First-principles data

crystal, case, theory, remark, result
bare Cu(111), "HfCl4 adsorbed on a full inhibitor layer of pyridine (bound by pyridine → C5H4N* + ½ H2; 4.7 per nm²), 1.48 nm² cell", transition-state theory on optB88-vdW//r²SCAN+rVV10, not checked against measurements; with estimated vibrations, log10 of the rate constant for non-dissociative desorption in s⁻¹ at 150 °C 11.9; log10 of the rate constant for non-dissociative desorption in s⁻¹ at 250 °C 12.8
a-SiO2 with an OH site density of 4.1 sites/nm², "bis(cyclopentadienyl)dimethylhafnium adsorbed on a full inhibitor layer of (dimethylamino)trimethylsilane (bound by SiMe3(NMe2) + H* → SiC3H9* + C2H7N; 2.8 per nm²), lateral cell area: 1.45 nm²", transition-state theory on r²SCAN+rVV10, not checked against measurements; one patch of a glass that a learned potential made; the slab has a lower form; with estimated vibrations, log10 of the rate constant for non-dissociative desorption in s⁻¹ at 150 °C 12.2
bare TiN(100), "tricarbonyl(1,3-cyclohexadiene)ruthenium adsorbed on a full inhibitor layer of acetylacetone (enol) (bound by Hacac → C5H7O2* + ½ H2; 3.4 per nm²), 1.78 nm² cell", transition-state theory on optB88-vdW//r²SCAN+rVV10, not checked against measurements; its electronic state is in doubt; with estimated vibrations, log10 of the rate constant for non-dissociative desorption in s⁻¹ at 150 °C 11.3; log10 of the rate constant for non-dissociative desorption in s⁻¹ at 250 °C 12.6
"Si(110), with one H on each top Si atom", "PH3 adsorbed, 1.25 nm² cell", transition-state theory on r²SCAN+rVV10, not checked against measurements, log10 of the rate constant for non-dissociative desorption in s⁻¹ at 450 °C 13.1